Simulation summary

When a Σ = 13 (320)[001] symmetrical tilt grain boundary decorated with boron in face-centred cubic Cu (number of solute atoms per unit GB area = 1.45 nm⁻²) is calculated with DFT-PBEsol (remark: the same calculation in r2SCAN missed its lab check), the minimum segregation energy over all sites, relative to the most stable bulk Cu site (negative if bound) is -1.64 eV.